Compound	Symmetry	Case	Functional	Electron effective mass [m_e]
Lu8O8H7F	#160	at 15 GPa	PBEsol	0.82
CsTaBr6	C2/m	-	PBEsol	1.22
gallium aluminum arsenide GaAl3As4	#215	-	GLLB-SC	0.16
C2H10N2O5	#18	-	HSE06+D3(BJ)	1.68
SnSb6Te10	#166	-	r2SCAN+D3(BJ)	0.16
red lead	#55	at 6 GPa	r2SCAN	0.54
InGaB2N4	#121	-	r2SCAN	0.28
magnesium gold indium sulfide Mg2AuInS4	#121	+3% biaxial strain in the (001) plane, other dimensions held	r2SCAN	0.19